hexagonal Ru [P6_3/mmc, No. 194], interstitial N paired with Si substituting for Ru, pair at 1.70 Å in a cell of 96 lattice sites, no bridging host atoms, 4 Ru in the first shell of N; r2SCAN; change in the relaxation volume on pairing: 0.0 Å³; largest displacement of a host atom: 0.14 Å; Bader charge of Si: 1.31 e; shortest Si-Ru distance: 2.35 Å; displacement of Si off the lattice site: 0.53 Å; Bader charge of N: -1.43 e
cubic Mo [Im-3m, No. 229], defect pair of interstitial hydrogen and off-center fluorine substituting for molybdenum, 108-site cell, pair separation 2.37 Å, no common host neighbours, F with 5 and H with 3 Mo neighbours; r2SCAN; change in the relaxation volume on pairing: -1.8 Å³; largest displacement of a host atom: 0.09 Å; Bader charge of F: -0.79 e; shortest F-Mo distance: 2.16 Å; displacement of F off the lattice site: 1.08 Å; Bader charge of H: -0.40 e
Cu [Fm-3m], Ta-Ta pair (Ta on Cu's site), 108-site supercell, 4.42 Å apart, on lattice sites 4.37 Å apart, sharing 2 host neighbours; r2SCAN; change in the relaxation volume on pairing: 0.0 Å³; largest displacement of a host atom: 0.07 Å; Bader charge of Ta: 1.16 e; shortest Ta-Cu distance: 2.58 Å; displacement of Ta off the lattice site: 0.02 Å